PBEsol predicts that Al1 Cu1 Pd1 Rh1 (F$\bar{4}$3m, no. 216) (external pressure of 12 GPa) (remark: without LO-TO splitting) has a highest optical phonon frequency at Γ of 322 cm^-1. PBEsol gives δ-Pd2Al3 (P-3m1) (remark: without LO-TO splitting) a highest optical phonon frequency at Γ of 338 cm^-1.